{"compound": "reaction Al(CH3)* → Al* + CH3* on Al/Rh-terminated RhAl(110) precovered with 5.9 Al(CH3) per nm²", "system": "1.01 nm² cell", "method": "r2SCAN+rVV10//rev-vdW-DF2", "remark": "the same calculation in rev-vdW-DF2 missed its lab check on clean surfaces' barriers; the layer rearranges into a higher form than its reference, and a lower one may exist; the barrier may be too high, as the path starts above the reactants' lowest state; the saddle has no imaginary mode on a rigid slab", "reverse reaction barrier with respect to separately adsorbed products [eV]": 0.20}
{"compound": "elementary step Al(C2H5)2Cl* + * → Al(C2H5)2* + Cl* on NiAl(100) with Al termination", "method": "harmonic transition-state theory on r2SCAN+rVV10//rev-vdW-DF2", "remark": "the same calculation in rev-vdW-DF2 missed its lab check on barriers", "log10 of the forward rate coefficient in s⁻¹ at 200 °C": 10.9, "log10 of the forward rate coefficient in s⁻¹ at 300 °C": 11.2, "log10 of the forward rate coefficient in s⁻¹ at 400 °C": 11.4, "log₁₀(k_−1/s⁻¹), reverse step, per site with θ = 1 for each reacting adsorbate, T = 300 °C": 8.3, "log10 of the reactive sticking coefficient at 300 °C": 0.0}
{"compound": "amorphous In-Ga mixed oxide with a molar In-to-Ga ratio of 1:5", "system": "O atom (bonded to 1 In and 2 Ga; 2.80 Å from the defect) at interstitial H (charge -1; as H on metal; nearest metals Ga at 1.6 Å, Ga at 2.9 Å, In at 3.4 Å, In at 3.4 Å and Ga at 3.5 Å)", "method": "r²SCAN", "remark": "not checked against measurements; a learned potential made the glass; usually not the lowest form at this charge; without the cell's charged background, about 0.2 eV higher per unit of positive charge; with the core hole its sign may differ", "initial-state O 1s core-level binding energy shift relative to the O average in the defect-free film [eV]": -0.03, "change in the atom's initial-state O 1s binding energy on introducing the defect [eV]": 0.01}
{"compound": "BP (F-43m) at 3.12% Ge occupancy of the B site (1.3×10²¹ Ge atoms per cm³)", "system": "periodic array of neutral dopants, at the undoped r2SCAN lattice, no spin-orbit coupling", "method": "HSE06 on r2SCAN geometries", "remark": "not checked against measurements", "Fermi level relative to the conduction band minimum [eV]": 0.277}
{"compound": "bare TiN(100)", "system": "Si atom (bonded to Ti of the surface) of intact adsorbed SiI4, coverage 0.86 per nm²", "method": "r2SCAN ΔSCF on r2SCAN+rVV10 geometries", "remark": "its lab check passed, but had no case like this; partly dissociated, with a bond stretched by over 18%; at best metastable, as a reacted form is lower", "Si 2p3/2 core-level binding energy (CLBE, Fermi-level reference, aligned to one measured peak) [eV]": 99.37}
{"compound": "hydrogenated silicon-rich silicon nitride (SRN, a-SiN:H, H atomic fraction 13%) represented by Si52N56H16", "system": "reaction Si-H + HCl → Si-Cl + H2 of one molecule with one Si-H bond, at one 1.48 Å bond picked as typical, with the attacked Si bonded to 1 H and 3 N, and the leaving H to 1 Si, with the molecule beside it, before it reacts", "method": "r2SCAN+rVV10", "remark": "the glass is a bond-switching model", "Bader charge on the attacked Si atom [e]": 3.01, "Bader charge on the leaving H atom [e]": -0.67, "partial charge (Bader) on the molecule's Cl [e]": -0.43, "AIM charge on the hydrogen atom being transferred [e]": 0.36}
{"compound": "amorphous In-Ga-Zn-O (In:Ga:Zn = 2:1:3)", "system": "O atom (neighbours Ga at 1.89 Å (which has 4 O), Zn at 1.96 Å (4 O), Zn at 2.07 Å (4 O), In at 2.38 Å (3 O); 3.18 Å from the defect) at an O vacancy (charge 0; the missing O was bonded to 2 In and 2 Zn; nearest metals In at 1.6 Å, Zn at 1.8 Å, In at 2.3 Å, Zn at 2.5 Å and Zn at 3.4 Å), 1 eV broadening, energy scale calibrated to ZnO's measured peak", "method": "r2SCAN with a full core hole", "remark": "such values missed their lab check; a learned potential made the glass", "O K-edge absorption onset at a cross section of 0.25 Mb [eV]": 531.94, "spectral centroid E_c of the oxygen K-edge absorption in the range 528 to 548 eV [eV]": 538.49, "X-ray absorption peak energy E_p (O K edge, 1st of 3 peaks) [eV]": 535.3, "energy of the 2nd of 3 peaks in the O K-edge XANES [eV]": 539.5, "E_peak (O K-edge absorption, peak 3 of 3) [eV]": 546.6}
{"compound": "4H-SiC", "system": "Cl-Be pair (Cl_C–Be_Si), 4H polytype, charge 0, spin 1/2, on the hexagonal site of C and the quasi-cubic site of Si, about C1 symmetry, nucleus: C with 4 Si at 1.86 to 1.90 Å, 4.38 Å from the atom with the most spin", "method": "PBEsol on HSE06 geometries", "¹³C isotropic hyperfine parameter a_iso [MHz]": 29.7, "dipolar ¹³C hyperfine coupling constant T (A∥ = a_iso + 2T) [MHz]": 0.84, "net unpaired spin inside the atomic Voronoi polyhedron [electrons]": 0.013}
{"compound": "amorphous In-Ga-Zn-O (In:Ga:Zn = 1:3:2)", "system": "O atom (bonded to 2 In, 1 Ga and 1 Zn; to 1 In, 1 Ga and 2 Zn without the defect; 3.95 Å from the defect) at interstitial H (charge +1; as a hydroxyl; nearest metals Zn at 2.3 Å, In at 2.6 Å, Ga at 2.8 Å, Zn at 2.9 Å and Ga at 2.9 Å)", "method": "r²SCAN", "remark": "such values missed their lab check; a learned potential made the glass; includes a lasting rearrangement of the glass", "¹⁷O quadrupole coupling C_Q (eQV_zz/h) [MHz]": 3.20, "electric field gradient asymmetry parameter": 0.22}
{"compound": "elementary step AlClF2* + * → AlClF* + F* on Ni2Al3(10-11) with Al termination", "method": "optB88-vdW//rev-vdW-DF2", "remark": "this method puts whole depositions too far uphill", "ΔE_rxn (species adsorbed separately) [eV]": 0.37}
{"compound": "bare anatase TiO2(101)", "system": "ordered monolayer of the carboxylic acid C12H25NO2 (R-COOH → RCOO* + H*, R = 11-aminoundecyl, H* on a surface anion), 5.17 molecules per nm², 2 per cell", "method": "rev-vdW-DF2", "remark": "this kind of calculation missed its lab check", "coating thickness t (highest atom of the surface before coating to highest atom of the monolayer, H ignored) [Å]": 15.5}
{"compound": "alpha-quartz SiO2", "system": "H-S pair (H_i–S_O), net spin 1 μB at charge +2 and 0 μB at charge +1, in a metastable form at charge +1", "method": "r²SCAN", "remark": "the same atoms are lower as another defect; the pair isn't bound at some charges; one charge would lose its carrier to a band; this method missed its lab check", "ε(2+/+) − E_v [eV]": -0.48, "E_c − ε(2+/+) [eV]": 7.09}
{"compound": "intermediate in the aqueous cleavage of the Si-O bond of Si(OSiH3)3-OSiH3 (a cluster model of SiO2) by HF2⁻ with NH4⁺", "system": "3 further explicit waters, etchant at 1 mol/L, its parts already together, associative path; at this point: adduct", "method": "ωB97M-V/SMD//B3LYP-D4", "Wiberg bond index of the Si–O bond to the leaving group": 0.52, "intrinsic atomic orbital partial charge on the central silicon atom [e]": 1.88, "IAO charge on the leaving O [e]": -1.00, "Si-F Wiberg bond order (new bond)": 0.44}
{"compound": "ordered Hf0.5Zr0.5O2", "space_group": "Pc, No. 7", "system": "Al incorporated on the Hf sublattice (Al_Hf), polar orthorhombic phase, Hf and Zr in alternate (001) planes, charge -1, C1 symmetry, atom: the defect's Al, with 6 O as neighbours", "method": "RPBE at r2SCAN's lattice", "highest local vibrational mode (LVM) frequency with only this atom allowed to move (96-site supercell, single-k-point sampling) [cm-1]": 352}
{"compound": "the third transition state in the aqueous cleavage of the Ge-O bond of Ge(OGeH3)2(OH)-OGeH3 (a cluster model of GeO2) by F⁻", "system": "3 further explicit waters, etchant at 1 mol/L, associative path; at this point: Ge-O breaks", "method": "ωB97M-V/SMD//B3LYP-D4", "Wiberg bond index of the Ge–O bond to the leaving group": 0.18, "intrinsic atomic orbital partial charge on the central germanium atom [e]": 1.70, "IAO charge on the leaving O [e]": -0.81}
{"compound": "amorphous In-Ga-Zn oxide (In:Ga:Zn = 3:1:2)", "system": "O atom (bonded to 4 In; 2.72 Å from the defect) at interstitial H (charge -1; as H on metal; nearest metals Zn at 1.7 Å, In at 1.8 Å, In at 2.8 Å, In at 2.8 Å and Ga at 3.4 Å)", "method": "LAK on r2SCAN geometries", "remark": "such values missed their lab check; a learned potential made the glass; usually not the lowest form at this charge", "¹⁷O quadrupole coupling C_Q (eQV_zz/h) [MHz]": 3.53}
{"compound": "wurtzite GaN", "system": "N-N pair (N_i–N_i), charge +1, C1 symmetry, local vibrational mode: the 7th highest of 7, in a phonon gap", "method": "r²SCAN", "E_kin(atom)/E_kin(mode) for the other of the two N atoms in the defect": 0.18, "fraction of the mode's kinetic energy on one of the two N atoms of the defect": 0.13, "fraction of the mode's kinetic energy on a nearby Ga atom (larger contribution of 2 such atoms)": 0.10, "fraction of the mode's kinetic energy on an N atom 1.40 Å from the defect N (larger fraction of 2 such atoms)": 0.10, "E_kin(atom)/E_kin(mode) for N at 1.40 Å from the defect N (smaller ratio of 2 such atoms)": 0.07, "fraction of the mode's kinetic energy on a nearby Ga atom (smaller contribution of 2 such atoms)": 0.07}
{"compound": "the reaction N2* → 2 N* on Rh(211) precovered with 9.4 NH per nm²", "system": "1.07 nm² cell", "method": "r2SCAN+rVV10//rev-vdW-DF2", "remark": "the same calculation in rev-vdW-DF2 missed its lab check on clean surfaces' barriers; the layer rearranges into a higher form than its reference, and a lower one may exist; the barrier may be too high, as the path starts above the reactants' lowest state; the slab's lower magnetic state isn't used", "reverse reaction barrier with respect to separately adsorbed products [eV]": 1.02}
{"compound": "t-phase ZrO2 (P42/nmc) with 6.25% Mg (cation-site basis) and 3.12% compensating O vacancies (O-site basis)", "system": "clamped to the polar phase's (001) plane at 0% biaxial strain, in its own lowest orientation, one quasi-random Zr30Mg2O62 cell", "method": "r2SCAN+rVV10", "remark": "this method missed its lab check; the polar phase is strongly distorted", "ΔE relative to the polar Pca2_1 film [meV per formula unit]": -7.7}
{"compound": "aqueous reaction Si(NH2)(OH)2-NH2 + H2F3⁻ (Si–N scission, SiN_x cluster model)", "system": "3 further explicit waters, etchant at 1 mol/L, an alternative to the lowest path found, associative path", "method": "PBE0-D3(BJ)/SMD//B3LYP-D4", "remark": "this method missed its lab check; ωB97M-V's Si-N barriers are far below those from measured etch rates", "largest free energy barrier at 25 °C measured from the reactants or any preceding minimum [kJ mol⁻¹]": 40.6}
{"compound": "Au1 Sn1", "space_group": "P6_3/mmc, No. 194", "system": "NiAs-type structure, in shear on (10-10) along [-12-10], other stresses relaxed", "method": "r²SCAN", "strain perpendicular to the slip plane at a shear strain of 1.4% [%]": 0.0, "strain perpendicular to the slip plane at a shear strain of 3.5% [%]": -0.1, "strain perpendicular to the slip plane at a shear strain of 7% [%]": -0.6, "strain perpendicular to the slip plane at a shear strain of 10.5% [%]": -0.6, "strain perpendicular to the slip plane at a shear strain of 14% [%]": -0.5, "strain perpendicular to the slip plane at a shear strain of 17.5% [%]": -0.5}
{"compound": "amorphous In-Ga-Zn oxide (In:Ga:Zn = 5:1:3)", "system": "In atom (bonded to 5 O; 3.82 Å from the defect) at an O vacancy holding two H (charge +2; as one H on metal and a hydroxyl; the missing O was bonded to 2 In and 2 Zn; nearest metals In at 1.9 Å, Zn at 2.1 Å, Zn at 2.2 Å, In at 2.6 Å and Zn at 3.7 Å)", "method": "LAK on r2SCAN geometries", "remark": "such values missed their lab check, which had only other elements; a learned potential made the glass", "QCC C_Q for In-115 [MHz]": 241}
{"compound": "amorphous SiO2 with an orthorhombic Hf0.5Zr0.5O2(100) overlayer", "system": "added Al atom (bonded to 4 O at 1.83 to 1.96 Å and 1 Si at 2.53 Å; 1.5 Å into the orthorhombic Hf0.5Zr0.5O2 from the interface) at an O vacancy with 2 Al in place of Hf and Zr beside it (charge -2; 1.0 Å into the orthorhombic Hf0.5Zr0.5O2 from the interface) in a stack", "method": "HSE06", "remark": "one small model of the interface; the alloy is an ordered stand-in", "ground-state intrinsic atomic orbital (IAO) charge on the aluminum atom [e]": 0.97}
{"compound": "rutile SnO2", "system": "Mn incorporated on the Sn sublattice (Mn_Sn), net spin 4 μB at charge +1 and 3 μB at charge 0", "method": "HISS", "remark": "such barriers missed their lab check, and real ones can be far lower", "ΔE_b for electron capture, q = +1 (classical, from potential energy curves along the configuration coordinate) [eV]": 0.66, "Marcus-theory energy barrier to electron capture, initial charge +1 [eV]": 0.66, "classical hole capture barrier at charge 0 from the configuration coordinate diagram [eV]": 0.02, "hole capture barrier from Marcus theory (initial charge state 0) [eV]": 0.02}